When holes in Rb$_{2}$(OH)Br (P2$_{1}$/m, No. 11) is calculated with HSE06+SOC (remark: The holes are so heavy that they may hop rather than move in bands, which the calculation assumes), the Seebeck coefficient at 900 K (doping 1e+18 per cm³) is 872 μV/K, the Seebeck coefficient at 900 K (doping 1e+19 per cm³) is 674 μV/K, the Seebeck coefficient at 900 K (doping 1e+20 per cm³) is 475 μV/K and the Seebeck coefficient at 900 K (doping 1e+21 per cm³) is 277 μV/K.
We ran r2SCAN+SOC on holes in La$_{2}$Ti$_{2}$O$_{7}$ (lanthanum dititanate) (C2/m, No. 12) and found that its Seebeck coefficient at 900 K (doping 1e+18 per cm³) is 844 μV/K, its Seebeck coefficient at 900 K (doping 1e+19 per cm³) is 645 μV/K, its Seebeck coefficient at 900 K (doping 1e+20 per cm³) is 447 μV/K and its Seebeck coefficient at 900 K (doping 1e+21 per cm³) is 252 μV/K.
When holes in SrNbO$_{2}$N (strontium niobium oxynitride) (Ima2, No. 46) is calculated with HSE06+SOC, the Seebeck coefficient at 900 K (doping 1e+18 per cm³) is 685 μV/K, the Seebeck coefficient at 900 K (doping 1e+19 per cm³) is 489 μV/K, the Seebeck coefficient at 900 K (doping 1e+20 per cm³) is 292 μV/K and the Seebeck coefficient at 900 K (doping 1e+21 per cm³) is 108 μV/K.
We ran r2SCAN+SOC on electrons in Ag$_{5}$VO$_{4}$F$_{2}$ (Amm2, No. 38) (remark: The undoped crystal's own electrons and holes change the coefficient by 10 μV/K or more up to 10¹⁸ per cm³ at 900 K, and the second set's often at heavier doping and lower temperature too. Those values hang on the gap, and on giving electrons and holes the same relaxation time. r2SCAN usually makes a gap too narrow. HSE06 gives these bands a gap of 1.97 eV) and found that its Seebeck coefficient at 900 K (doping 1e+18 per cm³) is -443 μV/K, its Seebeck coefficient at 900 K (doping 1e+19 per cm³) is -479 μV/K, its Seebeck coefficient at 900 K (doping 1e+20 per cm³) is -288 μV/K and its Seebeck coefficient at 900 K (doping 1e+21 per cm³) is -105 μV/K.
We ran HSE06+SOC on holes in Ca$_{2}$MgO$_{3}$ (P$\bar{3}$m1, No. 164) and found that its Seebeck coefficient at 900 K (doping 1e+18 per cm³) is 789 μV/K, its Seebeck coefficient at 900 K (doping 1e+19 per cm³) is 591 μV/K, its Seebeck coefficient at 900 K (doping 1e+20 per cm³) is 395 μV/K and its Seebeck coefficient at 900 K (doping 1e+21 per cm³) is 214 μV/K.
When holes in Ag2HgSnTe2S2 (Fmm2) is calculated with HSE06+SOC, the Seebeck coefficient at 900 K (doping 1e+18 per cm³) is -66 μV/K, the Seebeck coefficient at 900 K (doping 1e+19 per cm³) is 152 μV/K, the Seebeck coefficient at 900 K (doping 1e+20 per cm³) is 296 μV/K and the Seebeck coefficient at 900 K (doping 1e+21 per cm³) is 117 μV/K.
We ran r2SCAN+SOC on holes in Rb$_{3}$MgH$_{5}$ (I4/mcm, No. 140) and found that its Seebeck coefficient at 900 K (doping 1e+18 per cm³) is 678 μV/K, its Seebeck coefficient at 900 K (doping 1e+19 per cm³) is 480 μV/K, its Seebeck coefficient at 900 K (doping 1e+20 per cm³) is 285 μV/K and its Seebeck coefficient at 900 K (doping 1e+21 per cm³) is 108 μV/K.
When p-type transport in C10H8AgN3O2 (P2/c) is calculated with r2SCAN+SOC (remark: The undoped crystal's own electrons and holes change the coefficient by 10 μV/K or more up to 10¹⁹ per cm³ at 900 K, and the second set's often at heavier doping and lower temperature too. Those values hang on the gap, and on giving electrons and holes the same relaxation time. r2SCAN usually makes a gap too narrow. HSE06 gives these bands a gap of 2.16 eV), the Seebeck coefficient at 900 K (doping 1e+18 per cm³) is 423 μV/K, the Seebeck coefficient at 900 K (doping 1e+19 per cm³) is 554 μV/K, the Seebeck coefficient at 900 K (doping 1e+20 per cm³) is 369 μV/K and the Seebeck coefficient at 900 K (doping 1e+21 per cm³) is 166 μV/K.
We ran r2SCAN+SOC on electrons in La$_{2}$O(CN$_{2}$)$_{2}$ (C2/c, No. 15) and found that its Seebeck coefficient at 900 K (doping 1e+18 per cm³) is -760 μV/K, its Seebeck coefficient at 900 K (doping 1e+19 per cm³) is -561 μV/K, its Seebeck coefficient at 900 K (doping 1e+20 per cm³) is -364 μV/K and its Seebeck coefficient at 900 K (doping 1e+21 per cm³) is -170 μV/K.
When electrons in Ba(ClO4)2·3H2O (P63/m) is calculated with HSE06+SOC, the Seebeck coefficient at 900 K (doping 1e+18 per cm³) is -555 μV/K, the Seebeck coefficient at 900 K (doping 1e+19 per cm³) is -358 μV/K and the Seebeck coefficient at 900 K (doping 1e+20 per cm³) is -174 μV/K.
We ran r2SCAN+SOC on electrons in GaSnF$_{4}$ (C2/m, No. 12) and found that its Seebeck coefficient at 900 K (doping 1e+18 per cm³) is -715 μV/K, its Seebeck coefficient at 900 K (doping 1e+19 per cm³) is -517 μV/K, its Seebeck coefficient at 900 K (doping 1e+20 per cm³) is -321 μV/K and its Seebeck coefficient at 900 K (doping 1e+21 per cm³) is -139 μV/K.
When holes in InGeTaO$_{6}$ (P$\bar{3}$1c, No. 163) is calculated with HSE06+SOC, the Seebeck coefficient at 900 K (doping 1e+18 per cm³) is 863 μV/K, the Seebeck coefficient at 900 K (doping 1e+19 per cm³) is 665 μV/K, the Seebeck coefficient at 900 K (doping 1e+20 per cm³) is 467 μV/K and the Seebeck coefficient at 900 K (doping 1e+21 per cm³) is 269 μV/K.
We ran HSE06+SOC on holes in C$_{2}$H$_{6}$N$_{4}$NaO$_{4}$P (C2/c, No. 15) (remark: The holes are so heavy that they may hop rather than move in bands, which the calculation assumes) and found that its Seebeck coefficient at 900 K (doping 1e+18 per cm³) is 772 μV/K, its Seebeck coefficient at 900 K (doping 1e+19 per cm³) is 573 μV/K, its Seebeck coefficient at 900 K (doping 1e+20 per cm³) is 374 μV/K and its Seebeck coefficient at 900 K (doping 1e+21 per cm³) is 170 μV/K.
When holes in Mg$_{2}$Ge$_{3}$O$_{8}$ (C2/m, No. 12) is calculated with r2SCAN+SOC, the Seebeck coefficient at 900 K (doping 1e+18 per cm³) is 887 μV/K, the Seebeck coefficient at 900 K (doping 1e+19 per cm³) is 688 μV/K, the Seebeck coefficient at 900 K (doping 1e+20 per cm³) is 490 μV/K and the Seebeck coefficient at 900 K (doping 1e+21 per cm³) is 291 μV/K.
When holes in Cu$_{3}$NbTe$_{3}$Se (R3m, No. 160) is calculated with HSE06+SOC, the Seebeck coefficient at 900 K (doping 1e+18 per cm³) is 554 μV/K, the Seebeck coefficient at 900 K (doping 1e+19 per cm³) is 359 μV/K, the Seebeck coefficient at 900 K (doping 1e+20 per cm³) is 190 μV/K and the Seebeck coefficient at 900 K (doping 1e+21 per cm³) is 100 μV/K.
When holes in LiBaZr$_{2}$F$_{11}$ (I4/m, No. 87) is calculated with r2SCAN+SOC (remark: The holes are so heavy that they may hop rather than move in bands, which the calculation assumes), the Seebeck coefficient at 900 K (doping 1e+18 per cm³) is 821 μV/K, the Seebeck coefficient at 900 K (doping 1e+19 per cm³) is 623 μV/K, the Seebeck coefficient at 900 K (doping 1e+20 per cm³) is 424 μV/K and the Seebeck coefficient at 900 K (doping 1e+21 per cm³) is 226 μV/K.
When electrons in ordered Sr$_{0.5}$Ca$_{0.5}$Ga$_{2}$O$_{4}$ (Imm2, No. 44) is calculated with HSE06+SOC, the Seebeck coefficient at 900 K (doping 1e+18 per cm³) is -509 μV/K, the Seebeck coefficient at 900 K (doping 1e+19 per cm³) is -313 μV/K and the Seebeck coefficient at 900 K (doping 1e+20 per cm³) is -136 μV/K.
We ran r2SCAN+SOC on electrons in RhSbP (P2$_{1}$/c, No. 14) (remark: The undoped crystal's own electrons and holes change the coefficient by 10 μV/K or more up to 10¹⁹ per cm³ at 600 K and up to 10²⁰ at 900 K, and the second set's often at heavier doping and lower temperature too. Those values, of which some even have their sign reversed, hang on the gap, and on giving electrons and holes the same relaxation time. r2SCAN usually makes a gap too narrow. HSE06 gives these bands a gap of 0.71 eV) and found that its Seebeck coefficient at 900 K (doping 1e+18 per cm³) is 103 μV/K, its Seebeck coefficient at 900 K (doping 1e+19 per cm³) is -65 μV/K, its Seebeck coefficient at 900 K (doping 1e+20 per cm³) is -345 μV/K and its Seebeck coefficient at 900 K (doping 1e+21 per cm³) is -183 μV/K.
When holes in Sn(SCN)F (Pnma, No. 62) is calculated with HSE06+SOC, the Seebeck coefficient at 900 K (doping 1e+18 per cm³) is 730 μV/K, the Seebeck coefficient at 900 K (doping 1e+19 per cm³) is 532 μV/K, the Seebeck coefficient at 900 K (doping 1e+20 per cm³) is 335 μV/K and the Seebeck coefficient at 900 K (doping 1e+21 per cm³) is 149 μV/K.
We ran HSE06+SOC on holes in SrNb$_{2}$O$_{6}$ (strontium metaniobate) (C2/m, No. 12) and found that its Seebeck coefficient at 900 K (doping 1e+18 per cm³) is 866 μV/K, its Seebeck coefficient at 900 K (doping 1e+19 per cm³) is 667 μV/K, its Seebeck coefficient at 900 K (doping 1e+20 per cm³) is 469 μV/K and its Seebeck coefficient at 900 K (doping 1e+21 per cm³) is 273 μV/K.
When electrons in Cu$_{2}$HgSnTeS$_{3}$ (Cm, No. 8) is calculated with HSE06+SOC, the Seebeck coefficient at 900 K (doping 1e+18 per cm³) is -260 μV/K, the Seebeck coefficient at 900 K (doping 1e+19 per cm³) is -202 μV/K and the Seebeck coefficient at 900 K (doping 1e+20 per cm³) is -108 μV/K.
We ran HSE06+SOC on electrons in Sr2MgH6 (P-3m1) and found that its Seebeck coefficient at 900 K (doping 1e+18 per cm³) is -688 μV/K, its Seebeck coefficient at 900 K (doping 1e+19 per cm³) is -490 μV/K, its Seebeck coefficient at 900 K (doping 1e+20 per cm³) is -295 μV/K and its Seebeck coefficient at 900 K (doping 1e+21 per cm³) is -120 μV/K.
We ran HSE06+SOC on holes in Sr$_{4}$HfO$_{6}$ (R$\bar{3}$c, No. 167) (remark: The holes are so heavy that they may hop rather than move in bands, which the calculation assumes) and found that its Seebeck coefficient at 900 K (doping 1e+18 per cm³) is 868 μV/K, its Seebeck coefficient at 900 K (doping 1e+19 per cm³) is 670 μV/K, its Seebeck coefficient at 900 K (doping 1e+20 per cm³) is 472 μV/K and its Seebeck coefficient at 900 K (doping 1e+21 per cm³) is 276 μV/K.
We ran HSE06+SOC on electrons in elpasolite Cs2LiYCl6 (Fm-3m) and found that its Seebeck coefficient at 900 K (doping 1e+18 per cm³) is -788 μV/K, its Seebeck coefficient at 900 K (doping 1e+19 per cm³) is -589 μV/K, its Seebeck coefficient at 900 K (doping 1e+20 per cm³) is -392 μV/K and its Seebeck coefficient at 900 K (doping 1e+21 per cm³) is -200 μV/K.